formula, symmetry, system, functional, remark, result
AlRb3O3, "C2/m, no. 12", -, r²SCAN, -, mass density 4.04 g/cm³; energy relative to the most stable decomposition products -62 meV per atom; E_coh 4.16 eV atom⁻¹
AlZr2Sc, "I4/mmm, no. 139", -, r²SCAN, -, net spin moment 0.0 μB per atom
SnIrRuMn, "F-43m, no. 216", -, r²SCAN, -, mass density 12.71 g/cm³; energy relative to the most stable decomposition products 14 meV per atom; E_coh 5.27 eV atom⁻¹; electronic DOS g(EF) 0.47 per eV per atom
In3Cd8MgAg4Se15I, "Pm, no. 6", -, HSEsol, -, theoretical energy band gap 1.2 eV
GaCd8Cu15PbSi7Te32, "P1, no. 1", -, HSEsol, -, volume per atom 28 A^3/atom
ScRbTe2, "P6_3/mmc, no. 194", -, HSE, -, theoretical energy band gap 1.6 eV
TaZr2Si, "P4_2/n, no. 86", -, r²SCAN, -, mass density 8.47 g/cm³; energy relative to the most stable decomposition products 118 meV per atom; E_coh 6.51 eV atom⁻¹; electronic DOS g(EF) 0.72 per eV per atom
Al3Be2Cu5Y2, "C2/m, no. 12", -, HSEsol, -, theoretical energy band gap 0.0 eV
Pt4Ir4W3Ta, "C2/m, no. 12", (131)-oriented surface, r²SCAN, -, E_vac − EF 5.1 eV
Mo4Dy2LiKO16, "C2/c, no. 15", -, r2SCAN+rVV10, 4f moments left out, net spin moment 0.0 μB per atom
Al7Ta4Zr2, "R-3m, no. 166", -, r²SCAN, the magnetic order is undecided, maximum local magnetic moment 0.17 μ_B; μ0M 0.03 T; modulus of the electron spin polarization P(EF) 15 %
lithium niobite, "R3m, no. 160", -, r²SCAN, -, E_f -2.6 eV atom⁻¹
V3In2Cl8, "P6_3/mmc, no. 194", -, HSE, -, theoretical energy band gap 2.6 eV
BeCu2GeSe4, "I-42m, no. 121", -, HSE06 with spin-orbit coupling, -, theoretical energy band gap 0.7 eV
Nb9Sn4C6, R-3m, -, GGA-PBEsol, -, net spin moment 0.0 μB per atom
Ni7Yb3B2, "P6_3/mmc, no. 194", (0001)-oriented surface, RPBE, -, RPBE adsorption energy of O -1.12 eV
Sc2TeSe2, "Immm, no. 71", (011)-oriented surface, r2SCAN+rVV10, -, surface energy γ 0.5 J/m²
VPtKO4, "P4_2/mnm, no. 136", -, r2SCAN+rVV10, -, volume per atom 17 A^3/atom
Ti4La3O12, "Im-3, no. 204", -, r²SCAN, -, volume per atom 12 A^3/atom
Ga2ZnTi, "P4/mmm, no. 123", -, BEEF-vdW, -, mass density 6.75 g/cm³; energy relative to the most stable decomposition products -3 meV per atom; electronic DOS g(EF) 0.31 per eV per atom
GeRu3Te2, "P6_3/mmc, no. 194", -, r²SCAN, -, mass density 8.26 g/cm³; energy relative to the most stable decomposition products 279 meV per atom; E_coh 4.56 eV atom⁻¹; electronic DOS g(EF) 0.92 per eV per atom
Ga11Bi12BO48, "Cmm2, no. 35", ISPIN = 1, HSE, -, volume per atom 12 A^3/atom
Bi3Sb2Te2, "C2/m, no. 12", (10-1)-oriented surface, r2SCAN+rVV10, -, surface energy γ 0.3 J/m²
In3Pt4La2, "Cmce, no. 64", "neutral vacant In site (VIn), In-rich regime", r²SCAN, -, ΔEf 1.6 eV
Al4GeO8, "C2/m, no. 12", -, r²SCAN, -, E_f -3.0 eV atom⁻¹
V3LaO9, "C222_1, no. 20", (010)-oriented surface, r²SCAN, -, surface energy γ 0.4 J/m²
BeMgTe2, "I-42d, no. 122", -, HSE, -, p-type Fermi surface complexity factor calculated with the HSE06 hybrid functional 1.0; hole mass mh along the lowest-mass direction with the HSE06 hybrid functional 0.56 m_e; HSE06 hole effective mass along the heaviest direction 0.65 m_e; smallest HSE06-calculated vertical energy distance from the hole band to the next band near the VB edge 0.02 eV; assured p-type complexity factor at the HSE06 level 1.0; assured hole density-of-states effective mass (HSE06) 0.63 m_e
Ba2BiRhO5, Ima2, -, r2SCAN+rVV10, -, net spin moment 0.0 μB per atom
CdZnO2, I-42d, (103) surface, r²SCAN, -, surface energy γ 1.1 J/m²
Hf2AlGe, Amm2, -, GGA-PBEsol, -, net spin moment 0.0 μB per atom
Sb8Te, "P-3m1, no. 164", -, r2SCAN+D4, -, net spin moment 0.0 μB per atom
Y5Ce3O13, "R-3, no. 148", (40-41)-oriented surface, r²SCAN, -, surface energy γ 0.9 J/m²